Simulation summary

| formula | functional | remark | result |
|---|---|---|---|
| monoclinic niobium triselenide (10-1) on cubic silicon(111) | r²SCAN+rVV10 | - | minimum interfacial distance 2.40 Å |
| potassium(110) in contact with fluorite-type strontium fluoride (111) | r²SCAN+rVV10 | - | vertical distance across the interface 2.68 Å |
| Zr5Si3 on Si(111), with segregated B | DFT-r2SCAN | - | γ_int 0.59 J/m² |
| trinickel silicide on a diamond(111) substrate | r²SCAN with HSE06 band edges | this method failed its lab check | Schottky barrier Φ_n 4.80 eV; Schottky barrier Φ_p 0.50 eV |